Calculated properties

## Pb2HfO6 in No. 136
r2SCAN results
energy of formation: -1.87 eV/atom

## Th13O14Te12 in P4/nmm
HSE06 results
calculated band gap: 0.90 eV